Within optPBE-vdW, Sc substituting for Ca in CaAgZn4 (space group F-43m) (1 in 4) (remark: doubtful: it includes the strain energy of another functional's geometry) is found to have a substitution energy of 0.07 eV. Within PBEsol, silver incorporated on the iridium sublattice (Ag_Ir) in D019 MoIr3 (1 out of 18) is found to have a substitution energy of 2.09 eV. Tellurium incorporated on the sulfur sublattice (Te_S) (next to 1 Sn and 2 Ti) in a sheet of Hf2 S10 Sn1 Ti2 (1 out of 30) was studied in TM (remark: doubtful: it includes the strain energy of another functional's geometry), where its substitution energy equals 0.93 eV. Within HSE06, selenium incorporated on the antimony sublattice (Se_Sb) (site 2 of 3) in rhombohedral Ga3 In4 Sb7 (space group R3) (1 out of 14) (remark: doubtful) is found to have a substitution energy of 0.24 eV. Within PET-OMat-S (machine-learned potential), silver at a substitutional site (Ag_Ir) in iridium (1 out of 27) is found to have a substitution energy of 1.63 eV. Gallium incorporated on the tin sublattice (Ga_Sn) in trigonal Ba3 O9 Sn2 Ti1 (space group P-3m1) (1 out of 4) was studied in PBEsol, where its substitution energy equals 1.43 eV. Zirconium incorporated on the titanium sublattice (Zr_Ti) in tetragonal Mo1 Sb1 Ti2 (space group P4/mmm) (1 out of 16) was studied in r2SCAN, where its substitution energy equals 0.22 eV. Within vdW-DF-cx, niobium incorporated on the titanium sublattice (Nb_Ti) (next to 3 C) in rhombohedral Al2 C2 N1 Ti5 (space group R-3m) (1 out of 20) (remark: doubtful: it includes the strain energy of another functional's geometry) is found to have a substitution energy of 0.39 eV. Aluminum incorporated on the cobalt sublattice (Al_Co) in tetragonal Co1 Mn1 Ni1 Pd1 (space group P42/mmc) (1 out of 8) was studied in PBEsol, where its substitution energy equals -1.91 eV. Within rMS-RPBEl, Mo substituting for Sb in KB2SbO6 (space group R-3) (1 in 4) (remark: doubtful: it includes the strain energy of another functional's geometry) is found to have a substitution energy of -0.90 eV. Within HSE06, iron incorporated on the silicon sublattice (Fe_Si) in tetragonal Co2 Hf1 Si2 (space group I4/mmm) (1 out of 10) (remark: doubtful: it includes the strain energy of another functional's geometry) is found to have a substitution energy of 4.19 eV. Within PET-OMat-S (machine-learned potential), Co substituting for Ir in IrPdGe (space group P4/nmm) (1 in 8) is found to have a substitution energy of -0.07 eV. Within r²SCAN+D3(BJ), tellurium incorporated on the bismuth sublattice (Te_Bi) (site 1 of 2) in monoclinic bismuth disulfide (space group C2/m) (1 out of 12) is found to have a substitution energy of 2.03 eV. Indium incorporated on the chromium sublattice (In_Cr) in cubic Cr1 Ir3 (space group Pm-3m) (1 out of 8) was studied in MS-PBEl (remark: doubtful: it includes the strain energy of another functional's geometry), where its substitution energy equals 1.53 eV. Within PBEsol, tin incorporated on the phosphorus sublattice (Sn_P) in trigonal Cr1 La1 O8 P2 (space group P-3) (1 out of 6) is found to have a substitution energy of 5.68 eV. As substituting for Sn in V3Sn (space group P4/mmm) (1 in 8) was studied in r²SCAN+SOC (remark: doubtful: it includes the strain energy of another functional's geometry), where its substitution energy equals -1.13 eV. Within r²SCAN-L, yttrium incorporated on the tantalum sublattice (Y_Ta) in 1T-tantalum disulfide (1 out of 9) (remark: doubtful: it includes the strain energy of another functional's geometry) is found to have a substitution energy of -1.72 eV. Within r²SCAN+SOC, Pb substituting for Si in Nb5Cu4Si4 (space group I4/m) (1 in 12) (remark: doubtful: it includes the strain energy of another functional's geometry) is found to have a substitution energy of 3.27 eV. Within r2SCAN, fluorine incorporated on the oxygen sublattice (F_O) in ilmenite-type nickel titanate (1 out of 24) (remark: not the ground state) is found to have a substitution energy of 0.16 eV. Within HSE06, Ga substituting for Sn in La3SnO3 (space group C2/m) (1 in 4) (remark: doubtful) is found to have a substitution energy of 0.70 eV. Niobium incorporated on the titanium sublattice (Nb_Ti) (3-fold site) in rhombohedral C2 Ti2 W1 (space group R3m) (1 out of 14) was studied in BEEF-vdW, where its substitution energy equals 0.24 eV. I substituting for At in FrAt (space group Pm-3m) (1 in 16) was studied in r2SCAN, where its substitution energy equals -0.15 eV. Indium incorporated on the silicon sublattice (In_Si) in trigonal Fe1 Si2 Zr6 (space group P31m) (1 out of 6) was studied in PET-OMat-S (machine-learned potential), where its substitution energy equals 1.54 eV. Within PET-OMat-S (machine-learned potential), cadmium incorporated on the manganese sublattice (Cd_Mn) in tetragonal Fe1 Mn1 Sn4 (space group I422) (1 out of 4) is found to have a substitution energy of 1.14 eV. Within PBEsol, iodine incorporated on the sulfur sublattice (I_S) in trigonal niobium monosulfide (space group P-3m1) (1 out of 18) is found to have a substitution energy of 3.68 eV. Arsenic incorporated on the antimony sublattice (As_Sb) in trigonal K1 Na1 Rb1 Sb1 (space group P-3m1) (1 out of 8) was studied in r2SCAN, where its substitution energy equals 0.39 eV. Within r²SCAN+SOC, copper incorporated on the palladium sublattice (Cu_Pd) in monoclinic B1 Mg1 Pd1 Rh2 (space group P2/m) (1 out of 6) (remark: doubtful: it includes the strain energy of another functional's geometry) is found to have a substitution energy of 0.27 eV. Tungsten incorporated on the tantalum sublattice (W_Ta) (site 1 of 2) in hexagonal As1 C2 Sn1 Ta4 (space group P-6m2) (1 out of 16) was studied in PBEsol, where its substitution energy equals 1.46 eV. Silicon incorporated on the copper sublattice (Si_Cu) in monoclinic Cu2 Sn1 Te3 (space group Cm) (1 out of 10) was studied in r²SCAN+SOC (remark: doubtful: it includes the strain energy of another functional's geometry), where its substitution energy equals 2.12 eV. Within r2SCAN, sulfur incorporated on the phosphorus sublattice (S_P) (site 1 of 3) in trigonal As3 Nb1 P3 Ta5 (space group P3m1) (1 out of 9) is found to have a substitution energy of -0.13 eV. Iron incorporated on the nickel sublattice (Fe_Ni) (site 1 of 2) in triclinic Ni2 P3 Zr2 (space group P-1) (1 out of 8) was studied in r²SCAN+rVV10, where its substitution energy equals 0.82 eV. Within rev-vdW-DF2, phosphorus incorporated on the oxygen sublattice (P_O) (next to 2 Ca, 1 La and 1 Nb) in rhombohedral Ca2 La1 Nb1 O6 (space group R3) (1 out of 18) (remark: doubtful: it includes the strain energy of another functional's geometry) is found to have a substitution energy of 6.57 eV.